Computed values

Q: What does DFT (r2SCAN) give for an In atom (bonded to 5 O; 3.77 Å from the defect) at interstitial H (charge -1; as a hydroxyl; nearest metals Zn at 2.3 Å, In at 2.5 Å, In at 2.6 Å, In at 3.0 Å and Ga at 3.5 Å) in underdense amorphous InGaZnO4 of density 5.53 g/cm³ (remark: such values missed their lab check, which had only other elements; a learned potential made the glass; metals trap two of the electrons, and in HSE06 such forms are almost never as stable as charge +1; includes a lasting rearrangement of the glass)?
A: The quadrupole coupling constant C_Q of ¹¹⁵In is 321 MHz and the electric field gradient asymmetry parameter is 0.16.